Zr24IrO47 (P1), neutral O vacancy, O-rich by DFT-PBEsol => formation energy E_f 3.2 eV